formula & symmetry & functional & result \\
\hline
Ba$_2$Cu$_3$O$_5$ & #65 & r2SCAN & root-mean-square displacement of Ba along one axis at 298 K 0.081 Å; root-mean-square displacement of Cu along one axis at 298 K 0.077 Å; root-mean-square displacement of O along one axis at 298 K 0.095 Å \\
Ru$_3$Sn$_7$ & #229 & r2SCAN & root-mean-square displacement of Ru along one axis at 298 K 0.068 Å; root-mean-square displacement of Sn along one axis at 298 K 0.084 Å \\
Co$_3$Cr$_4$O$_{24}$P$_6$ & #2 & r2SCAN+U & root-mean-square displacement of Co along one axis at 298 K 0.075 Å; root-mean-square displacement of Cr along one axis at 298 K 0.058 Å; root-mean-square displacement of P along one axis at 298 K 0.058 Å; root-mean-square displacement of O along one axis at 298 K 0.081 Å \\
half-Heusler BiCoHf & #216 & r2SCAN & root-mean-square displacement of Hf along one axis at 298 K 0.065 Å; root-mean-square displacement of Co along one axis at 298 K 0.066 Å; root-mean-square displacement of Bi along one axis at 298 K 0.064 Å \\
ClCuHgSe & #55 & r2SCAN & root-mean-square displacement of Cu along one axis at 298 K 0.164 Å; root-mean-square displacement of Hg along one axis at 298 K 0.162 Å; root-mean-square displacement of Se along one axis at 298 K 0.132 Å; root-mean-square displacement of Cl along one axis at 298 K 0.162 Å \\
CuCl & Pa-3 & r2SCAN & root-mean-square displacement of Cu along one axis at 298 K 0.143 Å; root-mean-square displacement of Cl along one axis at 298 K 0.114 Å \\
O$_5$V$_3$ & #13 & r2SCAN+U & root-mean-square displacement of V along one axis at 298 K 0.058 Å; root-mean-square displacement of O along one axis at 298 K 0.070 Å \\
MnFeB3 & Cmcm & r2SCAN & root-mean-square displacement of Mn along one axis at 298 K 0.059 Å; root-mean-square displacement of Fe along one axis at 298 K 0.057 Å; root-mean-square displacement of B along one axis at 298 K 0.062 Å \\